Calculated properties

[r2SCAN+rVV10] β-ZrF4 (100) surface, ligand transfer F* + NbCl5 → Cl* + NbFCl4, which hands Cl to a top Zr atom (originally bonded to 6 F), 1.54 nm² cell: length of the new Cl-Zr bond in the product = 2.32 Å